Calculated properties

1. orthorhombic Sr₂Cu₃O₅ (strontium copper oxide) [Cmmm, orthorhombic], (111) slab: r²SCAN (remark: may be polar) γ_surf 1.02 J/m^2
2. hexagonal Ti₄AgC₃ (titanium silver carbide) [P6₃/mmc, hexagonal]: r²SCAN shear modulus 88 GPa, modulus of elasticity 224 GPa
3. cubic Hf₂Rh₃In₂ intermetallic [Pn3̄m, cubic]: r²SCAN shear modulus 26 GPa, modulus of elasticity 74 GPa
4. tetragonal AgHg₂InTe₄ (silver mercury indium telluride) [I4̄2m, tetragonal]: r2SCAN+rVV10 ΔH_f -0.24 eV per atom
5. orthorhombic CaRh₂Si (calcium rhodium silicide) [Pnma, orthorhombic], (011) slab: r²SCAN γ_surf 1.27 J/m^2
6. tetragonal Ir₃Ga₅ intermetallic [P4̄n2, tetragonal]: r²SCAN ρ_calc 12.74 g/cc, formation energy with respect to competing phases -33 meV/atom, cohesion energy 4.96 eV per atom, density of states at the Fermi level 0.07 per eV per atom
7. cubic Ta₃Al intermetallic [Pm3̄n, cubic], (321) slab: r2SCAN+rVV10 γ_surf 2.72 J/m^2
8. GeSiSe3 [P21/c]: rev-vdW-DF2 ΔH_f -0.31 eV per atom